Computed values

We ran LDA (VWN) on Se [Pm-3m] (remark: doubtful: it includes the strain energy of another functional's geometry) and found that its energy relative to the P3121 structure is 70.15 meV/atom.

When low cristobalite (SiO2) is calculated with BKS (force field), the energy relative to the P3121 structure is 56.81 meV/atom.

We ran Buckingham (force field) on rutile TiO2 [P4_2/mnm] and found that its energy relative to the P3121 structure is -517.9 meV/atom.